DFT results

Q: What does r2SCAN+rVV10 give for the reaction O-H* + (O)2Zr(NEtMe)2* → (O)3Zr(NEtMe)* + HNEtMe (later ligand exchange; following O-H* + Zr(NEtMe)4 → O-Zr(NEtMe)3* + HNEtMe and then O-H* + O-Zr(NEtMe)3* → (O)2Zr(NEtMe)2* + HNEtMe; the grafted Zr is bonded to four O of the surface) on monoclinic ZrO2(-111) bearing 4.5 bridging OH per nm² (hydroxylated) (calculated in a cell of 1.33 square nanometers) (remark: not checked against measurements; may be largely strain; the initial surface has a lower form)?
A: The E(separated products) − E(initial state) is 1.47 eV and the ΔE to the adsorbed products (before desorption) is -0.06 eV.

Q: What does PBEsol on HSE06 geometries give for the Hf_{Si}–Hf_{Si} pair in β-Si3N4 (charge -1, spin 1/2, about C1 symmetry, nucleus: Si with 4 N at 1.66 to 1.74 Å, 3.06 Å from the atom with the most spin) (remark: the isotropic part lacks core polarization)?
A: The ²⁹Si a_iso is -49.4 MHz and the anisotropic ²⁹Si hyperfine constant b (A∥ = a + 2b) is -2.31 MHz.

Task: estimate the HSE06 result for the Ta_W defect in freestanding single-layer 2H-WS2 at +2% biaxial strain (remark: such values missed their lab check).
Answer: trap level Et − Ev (0/1+) -0.25 eV, trap depth Ec − Et (0/1+) 2.12 eV, ε(+1/0) vs. vacuum -6.27 eV, trap level Et − Ev (1−/0) 0.60 eV, trap depth Ec − Et (1−/0) 1.27 eV and ε(0/-1) vs. vacuum -5.42 eV

Task: estimate the HSE06 result for a vacant O site with H and F introduced, near the interface of amorphous SiO2 on amorphous InGaZnO4 (within non-crystalline InGaZnO4, 1.2 Å from interface no. 2) (remark: one site in one model; shallow levels aren't counted).
Answer: thermodynamically stable charge state for all Fermi levels in the gap of amorphous InGaZnO4 2 e

Q: What does DD-PBE0 on HSE06 geometries give for the Al_{Hf}–Ti_{Hf} pair in ZrHfO4 (Pc) (polar orthorhombic phase, Hf and Zr in alternate (001) planes, charge -2, spin 1/2, about C1 symmetry, nucleus: Al with 6 O at 1.89 to 2.10 Å, part of the defect, 3.61 Å from the atom with the most spin)?
A: The ²⁷Al nuclear quadrupole coupling constant (NQCC) is -6.32 MHz and the N↑ − N↓ in the atom's Voronoi cell is 0.000 electrons.

Q: What does HSE06 give for a Si dangling bond bonded to three C atoms near the interface between nitrided SiO2 and the polar faces of 4H-SiC (0.7 Å into the 4H-SiC from interface 1, the Si face, (0001), of 4H-SiC against nitrided SiO2, total charge +1, reaction: Si-H → bare Si + H on a nearby anion) (remark: one path at one site in one model; this method missed its lab check)?
A: The barrier height for the reverse reaction is 0.97 eV.

Q: What does r2SCAN+rVV10//rev-vdW-DF2 give for the elementary step AlClF2* + * → AlF2* + Cl* on Ni2Al3(10-11) with Al termination (remark: the same calculation in rev-vdW-DF2 missed its lab check)?
A: The forward barrier Ea,fwd, referenced to the adsorbed reactant is 0.56 eV and the transition-state energy relative to the gas-phase reactant is -2.25 eV.

Q: What does PBEsol on HSE06 geometries give for the Si_{Ga}–V_{Ga} pair in zinc-blende GaP (charge 0, spin 1, about Cs symmetry, nucleus: P with 4 Ga at 2.36 to 2.38 Å, 3.85 Å from the atom with the most spin, mean of 2 alike) (remark: the isotropic part lacks core polarization; in a test radical the isotropic part was over 25% off the all-electron value)?
A: The isotropic component of the phosphorus-31 hyperfine tensor is 16.0 MHz and the ³¹P dipolar HFC A_dip (A∥ = A_iso + 2A_dip) is 9.27 MHz.

Q: What does r²SCAN give for an In atom (bonded to 5 O; 3.80 Å from the defect) at an O vacancy (charge +2; the missing O was bonded to 1 In, 2 Ga and 1 Zn; nearest metals In at 2.2 Å, Ga at 2.3 Å, Ga at 2.3 Å, Zn at 2.4 Å and Ga at 3.2 Å) in amorphous indium gallium zinc oxide with an atomic ratio of In:Ga:Zn = 1:2:1 (remark: not checked against measurements; a learned potential made the glass; includes a lasting rearrangement of the glass; without the cell's charged background, about 0.2 eV higher per unit of positive charge; with the core hole its sign may differ)?
A: The In 1s XPS binding energy shift (initial-state approximation) referenced to the mean of all In sites in the defect-free film is 0.22 eV and the initial-state In 1s core-level binding energy shift relative to the same atom in the defect-free structure is 0.14 eV.

Task: estimate the harmonic transition-state theory on RPBE//rev-vdW-DF2 result for the reaction Zn(C2H5)2* → Zn(C2H5)* + C2H5* on Ir(111) precovered with 1.9 hfac per nm² (1.61 nm² cell, hfac: hexafluoroacetylacetonate) (remark: may be too fast, as any rise to the separated fragments isn't counted; further bonds break past the saddle).
Answer: log10 γ (reaction probability per gas-phase collision with the surface, no blocking by the layer, 300 °C) -15.2

Q: What does DD-r2SCAN give for the S_{N}–V_{Ga} pair in wurtzite GaN (P6_3mc) (overall spin moment 3 μB when the defect charge is +1, 2 μB when it is 0, metastable arrangement when it is 0) (remark: the spin is unsure; such values missed their lab check)?
A: The photoluminescence linewidth at 0 K for recombination of a conduction-band electron with the defect in charge state +1 is 0.40 eV and the 0 K emission peak width (FWHM) for capture of a VBM hole by the 0 charge state is 0.41 eV.

Task: estimate the HSE06 (partly with r2SCAN force constants) + T-matrix and Boltzmann transport result for the point defect Ti_{i} in cubic BAs (defect charge +1, spin moment 3 μB, concentration 1·10²⁰ cm⁻³, RTA solution at T = 300 K, neglecting scattering by free electrons and holes) (remark: the same calculation in r2SCAN missed its lab check on dopants that give free carriers; leaves out scattering by the defect's spin or reorientation).
Answer: frequency below which phonons carry 50% of the heat 2.1 THz and phonon mean free path Λ corresponding to a normalized cumulative thermal conductivity of 50% 800 nm

Q: What does r²SCAN give for a Ga atom (bonded to 5 O at 1.88 to 2.06 Å) in amorphous indium gallium zinc oxide with an atomic ratio of In:Ga:Zn = 1:4:1 (melt-quench model no. 3, without defects) (remark: such values missed their lab check; a learned potential made the glass)?
A: The quadrupole interaction constant C_Q of the ⁷¹Ga nucleus is -18.7 MHz and the asymmetry parameter of the nuclear quadrupole interaction is 0.82.

Task: estimate the harmonic transition-state theory on RPBE//rev-vdW-DF2 result for the reaction Mo(NH)(PF3)4* → Mo(NH)(PF3)3* + PF3* on Mo/N-terminated β-Mo2N(001) (remark: further bonds break past the saddle).
Answer: log10 kb (s⁻¹ per site, unit coverages) at 300 °C 2.7

Q: What does r2SCAN molecular dynamics give for one impact of a neutral 25 eV O atom on bare monoclinic HfO2(-111) (incident along the normal, on a line that passes 0.80 Å from O 1.2 Å below the top and 1.59 Å from Hf 1.2 Å below the top, slab at 0 K, at the moment of the greatest force on the projectile) (remark: one trajectory, not a mean)?
A: The force F exerted on the projectile is 36.0 eV/Å, the d(projectile–nearest O) is 1.06 Å, the depth z of the projectile (z = 0 at the topmost host atom, z > 0 below) is 0.67 Å and the projectile kinetic energy Ek is 15.01 eV.

Q: What does PBEsol on rescaled r2SCAN geometries give for a freestanding 0.64-nm-diameter nanowire oriented along the [110] direction of AlMo3 (Pm-3n) (15-atom Al4Mo11 repeat unit) (remark: not checked against measurements)?
A: The E − E_bulk per atom (0 K, μ of excess atoms set to that of metallic Al) is 1.769 eV/atom and the surface energy per nominal area at 0 K (excess atoms referenced to Al metal) is 3.04 J m-2.